DFT results

When a neutral Ti vacancy in TiAs [P63/mmc] is calculated with r2SCAN, the vacancy formation energy of the least electronegative element is 2.33 eV and the change in total supercell magnetisation on introducing a vacancy is 0.00 μ_B.
When Sr7In3O2 [I4/mmm] is calculated with r2SCAN, the E_f is -1.23 eV/atom.
We ran r2SCAN on AlNbO4 [P-421m] and found that its theoretical density is 4.93 g/cm3, its ΔE vs. competing phases is 53 meV per atom and its E_coh is 6.60 eV/atom.
When the (010) La3AgSn3 surface [Cmcm] is calculated with r2SCAN, the γ_surf is 0.71 J m⁻².
We ran r2SCAN on Cd2P2O7 [P-1] and found that its total magnetic moment per atom is 0.00 Bohr magnetons per atom.
We ran r²SCAN+rVV10 on the (100) surface of CsBiSiS4 [P21/c] and found that its γ_surf is 0.25 J m⁻².
We ran DD-r²SCANH with spin-orbit coupling on PbTi2O6 [C2/m] and found that its difference between the lowest direct and fundamental band gaps (E_dir − E_g) in DD-r2SCANH is 0.27 eV.
We ran r²SCAN+rVV10 on the (0001) Ti2PSe2 surface [R-3m] and found that its γ_surf is 0.20 J m⁻².